- SiH2(NMe2)2 adsorbed on bare Mo(110), coverage 0.89 per nm², intact: vdW-DF2 length of the shortest adsorbate-to-surface Si-Mo bond 2.62 Å